Task: estimate the r2SCAN shifted to the HSE06 gap result for Ca2AgCuF8 in P-1.
Answer: long-wavelength limit of the optical refractive index n∞ 1.57, electronic part of the relative permittivity (εel) 2.46, n(589 nm) 1.59, long-wavelength birefringence 0.146, birefringence at a wavelength of 589 nm 0.168 and Abbe value 30

Task: estimate the r2SCAN+rVV10 result for NaUBr4 in C2/m.
Answer: electric field gradient (EFG) Vzz at sodium nuclei 0.44 ×10²¹ V/m², sodium electric field gradient (EFG) asymmetry parameter 0.46, magnitude of CQ(Na) 1.11 MHz and frequency of the uppermost Na NQR line 0.576 MHz

Q: What does DFT (r2SCAN) give for Sc6CuAl5 in Cmmm?
A: The ε″ (interband, 3 eV) is 13 and the ε″ (interband, 5 eV) is 6.9.

Q: What does DFT (r2SCAN) give for Ti2Co3Pt3 in Pmmm?
A: The real part of the dielectric constant at a wavelength of 633 nm is 10 and the optical dielectric constant (imaginary part, 633 nm) is 54.

Task: estimate the DFT (r2SCAN) result for Sc10Ge4N3 in I4/mmm.
Answer: 3d orbital population per Sc atom (occupied states) 1.8, EF-referenced center of mass of the occupied Sc 3d partial DOS -2.70 eV, 4s orbital population per Ge atom (occupied states) 1.4, EF-referenced center of mass of the occupied Ge 4s partial DOS -9.09 eV, 4p orbital population per Ge atom (occupied states) 3.5 and EF-referenced center of mass of the occupied Ge 4p partial DOS -2.81 eV

Task: estimate the DFT (r2SCAN) result for TaNbGe2As2 in P4mm.
Answer: E_f -0.45 eV/atom

Q: What does hybrid DFT (HSE06) give for Cu2FeSe4 in Imma?
A: The theoretical band gap Eg is 0.00 eV.

Task: estimate the DFT (r2SCAN) result for SrPdP in P213.
Answer: electric field gradient (EFG) Vzz at strontium nuclei 0.49 ×10²¹ V/m², strontium electric field gradient (EFG) asymmetry parameter 0.00, magnitude of CQ(Sr) 3.65 MHz, frequency of the uppermost Sr NQR line 0.608 MHz, electric field gradient (EFG) Vzz at phosphorus nuclei -1.61 ×10²¹ V/m² and phosphorus electric field gradient (EFG) asymmetry parameter 0.00